First-principles data

Within G0W0@ωB97X-D3(BJ)//ωB97X-D3(BJ), gaseous GaF3(OMe2) (name: (dimethyl ether)trifluorogallium) (remark: not checked against measurements) is found to have a binding energy of occupied level 8, counted from the highest, with levels of like energy grouped of 18.1 eV, a binding energy of occupied level 9, counted from the highest, with levels of like energy grouped of 18.1 eV, a binding energy of occupied level 10, counted from the highest, with levels of like energy grouped of 18.9 eV, a binding energy of occupied level 11, counted from the highest, with levels of like energy grouped of 23.1 eV, a binding energy of occupied level 12, counted from the highest, with levels of like energy grouped of 25.3 eV and a binding energy of occupied level 13, counted from the highest, with levels of like energy grouped of 27.4 eV.
gaseous SnClI3 (name: chlorotriiodotin) was studied in G0W0@ωB97X-D3(BJ)//ωB97X-D3(BJ) (remark: not checked against measurements), where its binding energy of occupied level 8, counted from the highest, with levels of like energy grouped equals 22.2 eV and its binding energy of occupied level 9, counted from the highest, with levels of like energy grouped equals 25.1 eV.
Within G0W0@ωB97X-D3(BJ)//ωB97X-D3(BJ), gaseous InH(NMe3) (name: hydrido(trimethylamine)indium) (remark: not checked against measurements) is found to have a binding energy of occupied level 8, counted from the highest, with levels of like energy grouped of 16.9 eV, a binding energy of occupied level 9, counted from the highest, with levels of like energy grouped of 20.4 eV, a binding energy of occupied level 10, counted from the highest, with levels of like energy grouped of 23.1 eV, a binding energy of occupied level 11, counted from the highest, with levels of like energy grouped of 23.6 eV and a binding energy of occupied level 12, counted from the highest, with levels of like energy grouped of 29.3 eV.
gaseous AlMe2(NCO) (name: (isocyanato)dimethylaluminium) was studied in G0W0@ωB97X-D3(BJ)//ωB97X-D3(BJ) (remark: not checked against measurements), where its binding energy of occupied level 8, counted from the highest, with levels of like energy grouped equals 18.1 eV, its binding energy of occupied level 9, counted from the highest, with levels of like energy grouped equals 22.3 eV, its binding energy of occupied level 10, counted from the highest, with levels of like energy grouped equals 28.4 eV and its binding energy of occupied level 11, counted from the highest, with levels of like energy grouped equals 33.5 eV.
Within G0W0@ωB97X-D3(BJ)//ωB97X-D3(BJ), gaseous GaO(OH) (name: hydroxooxogallium) (remark: not checked against measurements) is found to have a binding energy of occupied level 8, counted from the highest, with levels of like energy grouped of 28.7 eV and a binding energy of occupied level 9, counted from the highest, with levels of like energy grouped of 32.3 eV.
Within G0W0@ωB97X-D3(BJ)//ωB97X-D3(BJ), gaseous InMe2(OAc) (name: (acetato)dimethylindium) (remark: not checked against measurements) is found to have a binding energy of occupied level 8, counted from the highest, with levels of like energy grouped of 14.3 eV, a binding energy of occupied level 9, counted from the highest, with levels of like energy grouped of 15.8 eV, a binding energy of occupied level 10, counted from the highest, with levels of like energy grouped of 16.0 eV, a binding energy of occupied level 11, counted from the highest, with levels of like energy grouped of 18.2 eV, a binding energy of occupied level 12, counted from the highest, with levels of like energy grouped of 21.7 eV and a binding energy of occupied level 13, counted from the highest, with levels of like energy grouped of 21.8 eV.
gaseous SbMe2Ph (name: dimethyl(phenyl)antimony) was studied in G0W0@ωB97X-D3(BJ)//ωB97X-D3(BJ) (remark: not checked against measurements), where its binding energy of occupied level 8, counted from the highest, with levels of like energy grouped equals 13.8 eV, its binding energy of occupied level 9, counted from the highest, with levels of like energy grouped equals 14.2 eV, its binding energy of occupied level 10, counted from the highest, with levels of like energy grouped equals 14.5 eV, its binding energy of occupied level 11, counted from the highest, with levels of like energy grouped equals 15.1 eV, its binding energy of occupied level 12, counted from the highest, with levels of like energy grouped equals 16.3 eV and its binding energy of occupied level 13, counted from the highest, with levels of like energy grouped equals 17.4 eV.
gaseous Zn(OtBu)2 (name: bis(tert-butoxo)zinc) was studied in G0W0@ωB97X-D3(BJ)//ωB97X-D3(BJ) (remark: not checked against measurements), where its binding energy of occupied level 8, counted from the highest, with levels of like energy grouped equals 14.0 eV, its binding energy of occupied level 9, counted from the highest, with levels of like energy grouped equals 14.1 eV, its binding energy of occupied level 10, counted from the highest, with levels of like energy grouped equals 15.2 eV, its binding energy of occupied level 11, counted from the highest, with levels of like energy grouped equals 15.3 eV, its binding energy of occupied level 12, counted from the highest, with levels of like energy grouped equals 15.4 eV and its binding energy of occupied level 13, counted from the highest, with levels of like energy grouped equals 15.6 eV.
gaseous SnH(NH2)3 (name: triamidohydridotin) was studied in G0W0@ωB97X-D3(BJ)//ωB97X-D3(BJ) (remark: not checked against measurements), where its binding energy of occupied level 8, counted from the highest, with levels of like energy grouped equals 16.9 eV and its binding energy of occupied level 9, counted from the highest, with levels of like energy grouped equals 26.1 eV.
Within G0W0@ωB97X-D3(BJ)//ωB97X-D3(BJ), gaseous CClI (name: chloroiodomethylene) (remark: not checked against measurements) is found to have a binding energy of occupied level 8, counted from the highest, with levels of like energy grouped of 22.7 eV and a binding energy of occupied level 9, counted from the highest, with levels of like energy grouped of 27.6 eV.
Within G0W0@ωB97X-D3(BJ)//ωB97X-D3(BJ), gaseous Mg(EtCp)2 (name: bis(ethylcyclopentadienyl)magnesium) (remark: not checked against measurements) is found to have a binding energy of occupied level 8, counted from the highest, with levels of like energy grouped of 13.3 eV, a binding energy of occupied level 9, counted from the highest, with levels of like energy grouped of 13.6 eV, a binding energy of occupied level 10, counted from the highest, with levels of like energy grouped of 14.5 eV, a binding energy of occupied level 11, counted from the highest, with levels of like energy grouped of 15.1 eV, a binding energy of occupied level 12, counted from the highest, with levels of like energy grouped of 15.6 eV and a binding energy of occupied level 13, counted from the highest, with levels of like energy grouped of 16.5 eV.
gaseous GeHMe2Cl (name: chlorodimethylgermane) was studied in G0W0@ωB97X-D3(BJ)//ωB97X-D3(BJ) (remark: not checked against measurements), where its binding energy of occupied level 8, counted from the highest, with levels of like energy grouped equals 22.7 eV, its binding energy of occupied level 9, counted from the highest, with levels of like energy grouped equals 23.1 eV and its binding energy of occupied level 10, counted from the highest, with levels of like energy grouped equals 24.5 eV.
Within G0W0@ωB97X-D3(BJ)//ωB97X-D3(BJ), gaseous GaMe2F (name: fluorodimethylgallium) (remark: not checked against measurements) is found to have a binding energy of occupied level 8, counted from the highest, with levels of like energy grouped of 26.4 eV and a binding energy of occupied level 9, counted from the highest, with levels of like energy grouped of 34.6 eV.
gaseous InH2(NH2) (name: amidodihydridoindium) was studied in G0W0@ωB97X-D3(BJ)//ωB97X-D3(BJ) (remark: not checked against measurements), where its binding energy of occupied level 8, counted from the highest, with levels of like energy grouped equals 26.1 eV.
Within G0W0@ωB97X-D3(BJ)//ωB97X-D3(BJ), gaseous Ga(acac) (name: (acetylacetonato)gallium) (remark: not checked against measurements) is found to have a binding energy of occupied level 8, counted from the highest, with levels of like energy grouped of 14.4 eV, a binding energy of occupied level 9, counted from the highest, with levels of like energy grouped of 14.5 eV, a binding energy of occupied level 10, counted from the highest, with levels of like energy grouped of 14.7 eV, a binding energy of occupied level 11, counted from the highest, with levels of like energy grouped of 15.3 eV, a binding energy of occupied level 12, counted from the highest, with levels of like energy grouped of 16.4 eV and a binding energy of occupied level 13, counted from the highest, with levels of like energy grouped of 16.5 eV.
gaseous InMe2(O2CH) (name: (formato)dimethylindium) was studied in G0W0@ωB97X-D3(BJ)//ωB97X-D3(BJ) (remark: not checked against measurements), where its binding energy of occupied level 8, counted from the highest, with levels of like energy grouped equals 16.7 eV, its binding energy of occupied level 9, counted from the highest, with levels of like energy grouped equals 20.0 eV, its binding energy of occupied level 10, counted from the highest, with levels of like energy grouped equals 21.9 eV, its binding energy of occupied level 11, counted from the highest, with levels of like energy grouped equals 21.9 eV, its binding energy of occupied level 12, counted from the highest, with levels of like energy grouped equals 24.3 eV and its binding energy of occupied level 13, counted from the highest, with levels of like energy grouped equals 24.6 eV.
Within G0W0@ωB97X-D3(BJ)//ωB97X-D3(BJ), gaseous InMe2(OCH2CF3) (name: dimethyl(2,2,2-trifluoroethoxo)indium) (remark: not checked against measurements) is found to have a binding energy of occupied level 8, counted from the highest, with levels of like energy grouped of 14.9 eV, a binding energy of occupied level 9, counted from the highest, with levels of like energy grouped of 15.1 eV, a binding energy of occupied level 10, counted from the highest, with levels of like energy grouped of 15.2 eV, a binding energy of occupied level 11, counted from the highest, with levels of like energy grouped of 15.7 eV, a binding energy of occupied level 12, counted from the highest, with levels of like energy grouped of 16.2 eV and a binding energy of occupied level 13, counted from the highest, with levels of like energy grouped of 16.8 eV.
Within G0W0@ωB97X-D3(BJ)//ωB97X-D3(BJ), gaseous ZnMe2 (name: dimethylzinc) (remark: not checked against measurements) is found to have a binding energy of occupied level 8, counted from the highest, with levels of like energy grouped of 21.8 eV.
Within G0W0@ωB97X-D3(BJ)//ωB97X-D3(BJ), gaseous InCl2(hfac) (name: dichloro(hexafluoroacetylacetonato)indium) (remark: not checked against measurements) is found to have a binding energy of occupied level 8, counted from the highest, with levels of like energy grouped of 14.4 eV, a binding energy of occupied level 9, counted from the highest, with levels of like energy grouped of 15.0 eV, a binding energy of occupied level 10, counted from the highest, with levels of like energy grouped of 15.7 eV, a binding energy of occupied level 11, counted from the highest, with levels of like energy grouped of 16.0 eV, a binding energy of occupied level 12, counted from the highest, with levels of like energy grouped of 16.6 eV and a binding energy of occupied level 13, counted from the highest, with levels of like energy grouped of 16.7 eV.